{"compound": "Mg2K2Si2O7", "space_group": "P-31m", "method": "G0W0 from r2SCAN", "theoretical G0W0+SOC direct band gap [eV]": 8.65, "theoretical minimum direct gap minus fundamental gap from G0W0 with spin-orbit coupling [eV]": 0.00}
{"compound": "Zn5TeS4", "space_group": "I-4m2", "method": "G0W0 from r2SCAN (with r2SCAN's spin-orbit coupling added)", "theoretical G0W0+SOC direct band gap [eV]": 2.41, "theoretical minimum direct gap minus fundamental gap from G0W0 with spin-orbit coupling [eV]": 0.00}